First-principles data

Formula  Space group  Case  Functional  Remark  Adsorption energy per O atom relative to ½ O2 (negative = bound, no ZPE) [eV]
PtAl  P213  free-standing 0.73 nm thick (100) film, 6 atomic layers, both faces Al/Pt-terminated and cut 0.92 Å above the next Al/Pt layer, with 4.2 O atoms/nm² adsorbed in an ordered layer on the top face  DFT (r2SCAN)  not checked against measurements  -2.82